{"formula": "CoNi3Mn2", "sg": "P3m1", "xc": "DFT (PBEsol)", "remark": "without LO-TO splitting", "highest zone-center phonon frequency [cm-1]": 320}
{"formula": "Heusler Fe2GaV", "xc": "DFT (PBEsol)", "remark": "without LO-TO splitting", "highest zone-center phonon frequency [cm-1]": 306}
{"formula": "ordered HgS0.25Se0.5Te0.25", "sg": "R3m", "xc": "DFT (r2SCAN)", "remark": "without LO-TO splitting", "highest zone-center phonon frequency [cm-1]": 241}
{"formula": "Mg3Ru2Ag", "sg": "P4/mmm", "xc": "DFT (PBEsol)", "remark": "without LO-TO splitting", "highest zone-center phonon frequency [cm-1]": 337}
{"formula": "CsAuCdTe2", "sg": "Cmme", "xc": "hybrid DFT (HSE06)", "remark": "without LO-TO splitting", "highest zone-center phonon frequency [cm-1]": 191}
{"formula": "HfZrSe2Te2", "sg": "P-3m1", "xc": "optB88-vdW", "remark": "without LO-TO splitting", "highest zone-center phonon frequency [cm-1]": 221}
{"formula": "SnPbGe2Te6", "sg": "P312", "case": "-0.5% biaxial strain in the (0001) plane", "xc": "DFT-LDA", "remark": "without LO-TO splitting", "highest zone-center phonon frequency [cm-1]": 269}
{"formula": "MgAg2Cu", "sg": "I4/mmm", "case": "(110)-plane biaxial strain: +1.2%", "xc": "hybrid DFT (HSE06)", "remark": "without LO-TO splitting", "highest zone-center phonon frequency [cm-1]": 242}